{"compound": "Ag2Pt5V", "space_group": "I4/mmm, #139", "method": "DFT (r2SCAN)", "density of states within about 0.2 eV of the Fermi level [states/eV per atom]": 0.974}
{"compound": "ZnRhSr2", "space_group": "R3m, #160", "method": "PBEsol+DMFT", "largest lasting moment of a d shell in the paramagnet [μB]": 0.037, "largest instantaneous moment of a d shell [μB]": 0.901, "mass enhancement of the quasiparticles": 1.026}